Calculated properties

[r²SCAN] ScSrP (100) (space group No. 129), 4.2 Å thick film: work function φ = 3.14 eV
[r²SCAN] AgBa2Si, slab model of the (11-20) surface, thickness ≈ 9 Å, indices referred to the ordered cell: work function φ = 2.43 eV
[PBEsol] CoWGe (10-10) (space group No. 189), 20.7 Å thick film: work function φ = 4.46 eV
[HSE06+D3(BJ)] NbMoSe3Te (space group Pmn21), sheet, 3 layers (remark: doubtful): work function φ = 5.70 eV
[PBEsol] Co4Cu (space group I4/m), (100) surface, 8.2 Å film: work function φ = 4.51 eV
[LDA] Ni2Pd4Ge2Si (010) (space group No. 38), 5.4 Å thick film: work function φ = 4.93 eV
[TM] Pt5Rh, slab model of the (100) surface, thickness ≈ 10 Å: work function φ = 5.60 eV
[r2SCAN+rVV10] MnTa2 (001) (space group No. 139), 9.7 Å thick film: work function φ = 4.46 eV
[r²SCAN] CoRu2Mo (11-20) (space group No. 187), 4.0 Å thick film: work function φ = 4.08 eV
[r²SCAN] Mn3Fe2Co (space group Cmm2), (010) surface, 7.9 Å film: work function φ = 4.17 eV
[PBEsol] fluorite-type Sn2Pt (110), 6.8 Å thick film: work function φ = 4.48 eV
[PBEsol] Al3Co (100) (space group No. 136), 6.2 Å thick film: work function φ = 4.34 eV
[r2SCAN+rVV10] NiNbHfSi2 (010) (space group No. 12), 5.7 Å thick film: work function φ = 4.43 eV
[HSE06] Zn3Ca2Sr (110) (space group No. 123), 10.4 Å thick film: work function φ = 3.00 eV
[WC] AuSrAs (11-20) (space group No. 187), 6.7 Å thick film: work function φ = 3.55 eV
[PBEsol] YPo (space group Fm-3m), (001) surface, 9.4 Å film (remark: doubtful): work function φ = 2.97 eV
[PBEsol] Rh2Au3Zn4 (space group P-3m1), (11-20) surface, 8.6 Å film: work function φ = 4.86 eV
[r2SCAN-L] Ni3RhSe8 (space group No. 164), two-dimensional crystal, 2L: work function φ = 5.32 eV
[HSE06] RuSrGe3 (100) (space group No. 107), 11.1 Å thick film: work function φ = 3.80 eV
[r²SCAN] Ge3Te4, slab model of the (001) surface, thickness ≈ 12 Å, Se substituted for the outermost Te: work function φ = 5.22 eV
[HSE06] Sc6Sb5Te (010) (space group No. 12), 18.5 Å thick film: work function φ = 3.95 eV
[PBEsol] LaCo2 (space group P6/mmm), (11-20) surface, 3.9 Å film: work function φ = 3.61 eV
[PBEsol] Sn6CuCo (10-10) (space group No. 148), 7.0 Å thick film: work function φ = 4.17 eV
[MS-PBEl] MoTiC (11-20) (space group No. 160), 7.5 Å thick film: work function φ = 3.17 eV
[r²SCAN] Ga5PdPtCa (010) (space group No. 44), 11.0 Å thick film: work function φ = 4.11 eV
[r²SCAN] Co3Ru2 (100) (space group No. 12), 7.2 Å thick film: work function φ = 4.61 eV
[HSE06] Mg4Ca3 (0001) (space group No. 176), 10.9 Å thick film: work function φ = 3.27 eV
[r²SCAN] Sn4Au3, slab model of the (100) surface, film thickness ~8 Å, plane indexed on the ordered lattice, Ge replacing the outermost Sn atoms (remark: doubtful): work function φ = 4.42 eV
[PBEsol] Mo2NbTa (110) (space group No. 123), 4.5 Å thick film: work function φ = 4.55 eV
[PBEsol] BaAgSn (space group P4/nmm), (100) surface, 12.2 Å film: work function φ = 3.05 eV
[PBEsol] NbSiC2 (100) (space group No. 31), 9.5 Å thick film: work function φ = 4.31 eV
[PBEsol] Nb2Ti2CN3 (110) (space group No. 123), 8.6 Å thick film: work function φ = 3.17 eV